Computed values

WNb2Mo3 (P4/mmm) by GGA-PBEsol => density of states within about 0.2 eV of the Fermi level 0.530 states/eV per atom, shear modulus (Hill average) 105.2 GPa, Young's modulus (Hill average) 277.1 GPa, elastic constant C11 443.9 GPa, elastic constant C12 160.6 GPa, elastic constant C13 158.1 GPa
niobium ruthenium arsenide NbRuAs (F4̄3m) by DFT-LDA => shear modulus (Hill average) 73.27 GPa, Young's modulus (Hill average) 197.1 GPa, elastic constant C11 290.9 GPa, elastic constant C12 172.8 GPa, elastic constant C44 84.66 GPa